Simulation summary

r2SCAN+rVV10//rev-vdW-DF2 gives breakdown of Co(CH2CHCH2)(CO)2 already adsorbed on Al/Co-terminated CoAl(110) into Co(CH2CHCH2)(CO)* and CO* (remark: this method puts whole depositions too far uphill; the energy of spin polarization is rev-vdW-DF2's; the slab's lower magnetic state isn't used) a reaction energy (each species adsorbed separately) of -0.37 eV. vdW-DF2 gives AlH3(NMe3) adsorbed on bare Cu(111) (coverage 1.14 per nm², reacted: split into AlC3H11N (on Cu) and H (on Cu), 1 Al-H bond opened) (remark: the same calculation in r2SCAN+rVV10 missed its lab check; other products may be lower) a reactive adsorption energy from the gas (negative if exothermic) of -0.47 eV. PBEsol (partly with r2SCAN force constants) + T-matrix and Boltzmann transport predicts that B incorporated on the Ga sublattice in α-gallia (charge q = 0, with off-site relaxation of B, n_def = 1×10²⁰ cm⁻³, avg. over directions) (remark: the same calculation in r2SCAN missed its lab check; the change in the bonds probably reaches beyond the atoms calculated) has a lattice thermal conductivity at 200 K of 20.2 W/(m K), a lattice thermal conductivity at 400 K of 9.68 W/(m K) and a lattice thermal conductivity at 600 K of 6.57 W/(m K). rev-vdW-DF2//r2SCAN+rVV10 gives the reaction SiH2Cl2(g) → SiH2Cl* + Cl* (dissociative adsorption; SiH2Cl goes to the Ge atom and Cl to the Si atom) at the two atoms of one dimer (bare Si and bare Ge) on otherwise H-terminated Si0.5Ge0.5(001)-(2×1), coherently strained to Si (−2.0% strain) (surface supercell of 2.36 nm²) (remark: r2SCAN+rVV10 missed its lab check on barriers; a barrierless path may exist; one random arrangement of the alloy) an activation barrier (from the adsorbed state) of 0.24 eV, a transition-state energy (relative to the separated reactants) of -0.14 eV, a reverse barrier of 1.65 eV and an overall barrier (largest rise from any state to a later one) of 0.24 eV. DFT-HSE06 gives the Li interstitial in α-quartz silicon(IV) oxide (charge 0, spin 1/2, about C1 symmetry, nucleus: O with 2 Si at 1.60 to 1.65 Å, 1.65 Å from the atom with the most spin) (remark: this charge is never the stable one; its structure isn't quite that of the measured centre) an isotropic ¹⁷O hyperfine coupling a of -70.7 MHz, an axial ¹⁷O hyperfine coupling b (A∥ = a + 2b) of -3.30 MHz, a quadrupole coupling eQVzz/h of ¹⁷O of -5.86 MHz, a field-gradient asymmetry η of 0.12, a net spin on the atom (in its Voronoi cell) of 0.033 electrons and a net s spin on the atom (in its PAW sphere) of 0.007 electrons. rev-vdW-DF2 predicts that breakdown of Al(CH3)3Cl already adsorbed on Al/Rh-terminated RhAl(110) into Al(CH3)2Cl* and CH3* (remark: this method puts whole depositions too far uphill; a pose with a barely broken bond is lower) has a reaction energy (each species adsorbed separately) of -0.72 eV. transition-state theory on r2SCAN+rVV10 gives N,N-dimethylaniline adsorbed on amorphous Si3N4, surface groups: 4.3 NH2/nm² + 4.3 NH/nm² (1.16 nm² slab cell, gas phase at 10 Pa) (remark: not checked against measurements; one patch of a glass that a learned potential made; the reference surface relaxed to a lower form; the slab has a lower form) a log10 of the equilibrium fractional coverage by the intact molecule, ignoring reactions (250 °C) of -6.6. PBE0-D3(BJ)//ωB97X-D3(BJ) gives gaseous AlO2⁺ (singlet, rearranged, cation of: aluminium dioxide) (remark: a ground state's spin is unsure) an electronic energy of the triplet relative to the singlet of 0.18 eV.